DFT results

the strontium beryllium oxide SrBe<sub>3</sub>O<sub>4</sub> [P-62c] (ion: He, by: interstitial, directions: 1) was studied in r2SCAN (on a learned potential's structures, which DFT didn't relax again where its forces were small, with any size correction from that potential's own relaxations), where its lowest energy barrier for long-range migration of interstitial He equals 1.91 eV.